Computed values

Crystal, Space group, System, Functional, Remark, Result
cadmium thiochromite thiospinel, -, "Co atom occupying a Cr lattice site (Co_{Cr}), 12.5% Co", DFT-PBEsol, -, lattice constant a 10.10 Å; mean distance from the doped site to its 6 nearest neighbours 2.276 Å; change in volume per atom -1.533 %
Ba2SrCaTi4O12, "Imm2, no. 44", -, DFT-PBE, doubtful: it includes the strain energy of another functional's geometry, formation energy -3.05 eV per atom
SiGe5N8, "Pm, no. 6", "neutral vacant Ge site (Vac_{Ge}) (site 1 of 5), 28-atom cell", DFT (LDA), -, net spin moment of the cell 4 μB; largest spin moment on one atom 1.032 μB
WMoS3Se, Pm, "sheet, 3 layers", PBE+D3(BJ), doubtful, electron affinity 5.08 eV
Fe4Co, C2/m, -, DFT-PBEsol, doubtful, volume 10.0 Å³ per atom
RbKBa5Sr, "Amm2, no. 38", -, DFT (r2SCAN), -, volume 69.2 Å³ per atom
Cd2Zn4S3Se3, "Cm, no. 8", -, MACE-MPA-0 (machine-learned potential), -, volume 23.8 Å³ per atom
Li2ClF, "P4/mmm, no. 123", -, MACE-MPA-0 (machine-learned potential), doubtful: the cell and its end members may not have kept one structure, energy of mixing from LiF and LiCl in the Fm-3m structure 170.1 meV/atom